The V_Rh–Cl complex in rhodium silicide (Pnma) (4 Si and 1 Rh around Cl, counting Rh vacancy formation relative to pure Rh, Cl supplied by HCl with loss of H2) was studied in PBEsol on rescaled r²SCAN geometries (remark: not checked against measurements), where its heat of solution without zero-point correction equals 4.91 eV and its dissolution energy with r2SCAN zero-point correction equals 4.91 eV.
Phosphorus trapped by the vanadium vacancy in vanadium disilicide (P6222) (P with 8 Si and 4 V neighbors, one Si having left its site to become an antisite on the V sublattice, including vacancy formation, P and V chemical potentials from gaseous P2 and pure V) was studied in PBEsol on rescaled r²SCAN geometries (remark: not checked against measurements), where its heat of solution without zero-point correction equals 2.66 eV and its dissolution energy with r2SCAN zero-point correction equals 2.70 eV.
Li substituting for Mo in trimolybdenum silicide (Pm-3n) was studied in PBEsol on r²SCAN geometries (remark: not checked against measurements), where its solution energy of Li relative to bulk Li and bulk Mo equals 1.24 eV.
Within RPBE on rescaled r²SCAN geometries, the V_Ti–O complex in RuTi (Pm-3m) (O neighbors: 1 Ru + 4 Ti, one Ru relocated (Ru site → Ti site), incl. vacancy formation energy, μ(O) from O2(g), μ(Ti) from elemental Ti) (remark: not checked against measurements) is found to have a heat of solution without zero-point correction of 1.16 eV and a dissolution energy with r2SCAN zero-point correction of 1.20 eV.
Within PBE0-D3(BJ) on r²SCAN+rVV10 geometries, one Xe atom in a-SiBCN (8 at.% H, Si28B24N54C8H10 supercell) (most favorable site in one cell, center to nearest glass atom 3 Å before insertion, shortest contact after insertion 3.03 Å for Xe–H) (remark: not checked against measurements; the glass is a bond-switching model) is found to have an incorporation energy relative to the isolated gas species (negative if bound) of -0.34 eV.
One H2 molecule in a-Zr2Al2O7 (most favorable site in one cell, center to nearest glass atom 2.57 Å before insertion, shortest contact after insertion 2.24 Å for H–O) was studied in r²SCAN on r²SCAN+rVV10 geometries (remark: not checked against measurements; a learned potential made the glass; for the intact gas, which may also react with the glass), where its incorporation energy relative to the isolated gas species (negative if bound) equals 0.15 eV.
The V_Ti–Br complex in titanium trialuminide (I4/mmm) (Br coordination: 3 Ti + 9 Al, one Al shifted from Al site to Ti site, includes vacancy creation, reference states: gaseous Br2 for Br, pure element for removed Ti) was studied in r²SCAN+rVV10 on rescaled r²SCAN geometries (remark: not checked against measurements), where its heat of solution without zero-point correction equals 3.64 eV and its dissolution energy with r2SCAN zero-point correction equals 3.66 eV.
The Ag interstitial in dinickel silicide (Pnma) was studied in optB86b-vdW on r²SCAN geometries (remark: not checked against measurements; the whole cell distorts, so it may depend on the cell's size; it pushes an atom of Ni off its site), where its Ag defect formation energy (reference: elemental bulk Ag) equals 4.44 eV.
Ca substituting for Al in Ni2Al3 (P-3m1) (most stable of the symmetry-inequivalent sites) was studied in r2SCAN (remark: not checked against measurements), where its solution energy of Ca relative to bulk Ca and bulk Al equals 2.63 eV.
Within optB86b-vdW on r²SCAN geometries, Ge on Mo's site in MoP (P-6m2) (remark: not checked against measurements) is found to have a solution energy of Ge relative to bulk Ge and bulk Mo of 3.86 eV.
iridium interstitial in amorphous Na2Si2O5 (total cell charge 0, mean over cells of the lowest-energy site) was studied in r²SCAN+rVV10 on r²SCAN geometries (remark: not checked against measurements; a learned potential made the glass), where its formation energy in the Ir-rich limit (bulk Ir reference) equals 3.87 eV and its dissolution energy with respect to a free Ir atom equals -3.71 eV.
Within PBEsol on r²SCAN geometries, Ni substituting for Al in Mo3Al (Pm-3n) (remark: not checked against measurements) is found to have a solution energy of Ni relative to bulk Ni and bulk Al of 1.09 eV.
Within PBE0-D3(BJ) on r²SCAN+rVV10 geometries, one N2 molecule in amorphous MgSiO3 (at one cell's lowest site, centred 2.36 Å from the nearest atom of the undisturbed glass, closest contact N to Mg 2.30 Å) (remark: not checked against measurements; a learned potential made the glass) is found to have an incorporation energy relative to the isolated gas species (negative if bound) of 0.45 eV.
The C interstitial in zirconium disilicide (Cmcm) (stablest configuration, C reservoir: diamond) was studied in RPBE on rescaled r²SCAN geometries (remark: not checked against measurements), where its heat of solution without zero-point correction equals 2.56 eV.
Fe substituting for Al in TiAlN2 (I41/amd) (ordered alloy) was studied in RPBE on r²SCAN geometries (remark: not checked against measurements), where its solution energy of Fe relative to bulk Fe and bulk Al equals 1.85 eV.
La on Hf's site in HfN (Fm-3m) was studied in RPBE on r²SCAN geometries (remark: not checked against measurements), where its solution energy of La relative to bulk La and bulk Hf equals 1.74 eV.
Within optB86b-vdW on r²SCAN geometries, interstitial Fe in TiC (Fm-3m) (remark: not checked against measurements) is found to have a Fe defect formation energy (reference: elemental bulk Fe) of 5.82 eV.
Within PBEsol on r²SCAN geometries, the Zn interstitial in TiTaN2 (I41/amd) (ordered alloy) (remark: not checked against measurements) is found to have a Zn defect formation energy (reference: elemental bulk Zn) of 9.28 eV.
In substituting for C in hafnium carbide (Fm-3m) (Δμ_i ≤ 0 and vacancy E_f ≥ 0 as the only bounds on the rich limits, no limits from other compounds) was studied in r2SCAN (remark: not checked against measurements), where its dissolution energy of In from bulk In (Hf-rich) equals 5.38 eV and its dissolution energy of In from bulk In (C-rich) equals 6.83 eV.
Within r²SCAN+rVV10 on r²SCAN geometries, an extra Cs atom in porous organosilicate glass (SiCOH) with two methyl groups to three Si (charge +1, Fermi level at mid-gap, mean over cells' lowest sites) (remark: not checked against measurements; the glass is a bond-switching model) is found to have a formation energy in the Cs-rich limit (bulk Cs reference) of -2.21 eV and a dissolution energy with respect to a free Cs atom of -2.98 eV.
Within RPBE on r²SCAN geometries, Sb substituting for Au in purple plague (Fm-3m) (Δμ_i ≤ 0 and vacancy E_f ≥ 0 as the only bounds on the rich limits, no limits from other compounds) (remark: not checked against measurements) is found to have a dissolution energy of Sb from bulk Sb (Au-rich) of 2.14 eV and a dissolution energy of Sb from bulk Sb (Al-rich) of 0.88 eV.
Within PBEsol on r²SCAN geometries, Ru on N's site in TaN (P-62m) (remark: not checked against measurements; may not be converged with the cell's size) is found to have a dissolution energy of Ru with bulk Ru and N2 as reference states of 8.00 eV.
Within RPBE on r²SCAN geometries, an extra Pt atom in amorphous W2C (relaxed from the largest voids, mean over sites) (remark: not checked against measurements; a learned potential made the glass; an estimate, as the glass settled further at some sites) is found to have a formation energy in the Pt-rich limit (bulk Pt reference) of 0.51 eV.
Within r2SCAN, an extra Co atom in amorphous AlN (charge +2, Fermi level at mid-gap, mean over cells' lowest sites) (remark: not checked against measurements; a learned potential made the glass) is found to have a formation energy in the Co-rich limit (bulk Co reference) of 2.46 eV and a dissolution energy with respect to a free Co atom of -2.16 eV.